Calculated properties

indium tin telluride (In2SnTe) (space group I-42d); r²SCAN+rVV10; net spin moment 0.00 Bohr magnetons per atom